TaNiO4 (space group I41md) by N12-SX => calculated bandgap energy 2.7 eV